First-principles data

wurtzite GaN (P63mc), Ca on Ga's site next to Sc on Ga's site, charge +1, spin 1, about Cs symmetry, nucleus: Sc with 4 N at 2.02 to 2.08 Å, part of the defect, 4.84 Å from the atom with the most spin; hybrid DFT (HSE06) (remark: transition-metal guests' couplings missed their lab check); ⁴⁵Sc hyperfine tensor eigenvalue closest to zero: -0.02 MHz; intermediate-magnitude principal value of the ⁴⁵Sc hyperfine tensor: -0.19 MHz; scandium-45 principal hyperfine parameter of greatest magnitude: -0.37 MHz; core spin-polarisation part of the isotropic HFCC of scandium-45: -0.03 MHz